Computed values

Ta at the Σ17 (410)[001] symmetric tilt grain boundary in fcc Cu, 1.26 solute atoms per nm² by RPBE (remark: the same calculation in r2SCAN missed its lab check) => segregation energy from its most stable site in bulk Cu (negative if bound) (most stable site) -0.79 eV